* 4H-SiC (P63mc), Ga on Si's site next to interstitial O, 4H polytype, charge 0, spin 1/2, on the quasi-cubic site of Si, about Cs symmetry, nucleus: Si with 1 O at 1.65 Å and 3 C at 1.84 to 1.85 Å, 2.63 Å from the atom with the most spin: DFT-HSE06 (remark: the isotropic part lacks core polarization) Fermi-contact hyperfine coupling a for silicon-29 -56.5 MHz, axial spin-dipolar term b of the ²⁹Si A-tensor (A∥ = a$_{iso}$ + 2b) -4.08 MHz